Simulation summary

Within HSE06, a Li vacancy defect in β-trilithium phosphate (Pmn21) (Wyckoff position 2a (0, 0.16, 0)) (remark: further charges may be stable) is found to have a transition level above valence band (0/-1) of 0.93 eV and a transition level below conduction band (0/-1) of 7.08 eV.